DFT (PBEsol) gives triclinic Ag4Mg2Ge2Te7S (P1) a formation energy referenced to the Ama2 phases of Ag2MgGeS4 and Ag2MgGeTe4 of 9.774 meV per atom.